Simulation summary

BiTeS2 (space group C2)
functional: rVV10
remark: doubtful
conduction-band effective mass: 0.34 m0

CaPdH6 (space group R-3m, rhombohedral)
functional: HLE17
conduction-band effective mass: 0.38 m0

AuGeTaO5 (space group C2/c, monoclinic)
functional: PBEsol
conduction-band effective mass: 0.63 m0

ordered Ba0.5Sr0.5CaZnTe3 (space group Amm2, orthorhombic)
functional: PBEsol
conduction-band effective mass: 0.36 m0

Ca4GeSe5 (space group I4, tetragonal)
functional: PBEsol
remark: doubtful
conduction-band effective mass: 0.41 m0

Ca2HgO2Cl2 (space group C2/m, monoclinic)
functional: r²SCAN
conduction-band effective mass: 0.64 m0

Cs3K3TeS2Se3 (space group R3, rhombohedral)
functional: HISS
conduction-band effective mass: 0.41 m0

CaSnTe2 (space group P4/mmm, tetragonal)
functional: HLE16
conduction-band effective mass: 0.16 m0

ordered Ga0.375Al0.625As0.5P0.5 (space group R3m, rhombohedral)
functional: r2SCAN-L
conduction-band effective mass: 0.38 m0

AuAlO2 (space group Pna21)
functional: PBEsol
conduction-band effective mass: 1.52 m0

In2GaP3 (space group R3, rhombohedral)
functional: HSE06
conduction-band effective mass: 0.11 m0

Cs2Rb2AuBr3 (space group Cmmm)
functional: r²SCAN
remark: doubtful
conduction-band effective mass: 1.01 m0

ordered In0.6Al0.4As (space group Imm2, orthorhombic)
functional: r²SCAN
conduction-band effective mass: 0.07 m0

MgSbAs (space group Pna21, orthorhombic)
functional: r²SCAN
conduction-band effective mass: 0.42 m0

ordered Ac2Se1.5S0.5Te (space group Cm, monoclinic)
functional: PBEsol
remark: doubtful
conduction-band effective mass: 0.41 m0

Ag3TiF7 (space group R3m, rhombohedral)
functional: TASK
conduction-band effective mass: 0.97 m0

In4Al3P6As (space group Cm, monoclinic)
functional: r2SCAN+D3(BJ)-ATM
remark: doubtful
conduction-band effective mass: 0.14 m0

RhAl3S6 (space group R-3, rhombohedral)
functional: PBEsol
conduction-band effective mass: 0.64 m0

K2CdThS4 (space group P2/m, monoclinic)
functional: r²SCAN
conduction-band effective mass: 0.74 m0

AgCaSbO4 (space group I-4, tetragonal)
functional: TM
conduction-band effective mass: 0.46 m0

zinc germanium dinitride (ZnGeN2) (space group R-3m, rhombohedral)
functional: GLLB-SC
conduction-band effective mass: 0.35 m0

Ca2MgS3 (space group P-3m1, trigonal)
functional: WC
conduction-band effective mass: 0.43 m0

PbCd3SeTe3 (space group Pmm2, orthorhombic)
functional: EV93
conduction-band effective mass: 0.30 m0

ScZn2SbO6 (space group R3, rhombohedral)
functional: PBEsol+U
conduction-band effective mass: 0.32 m0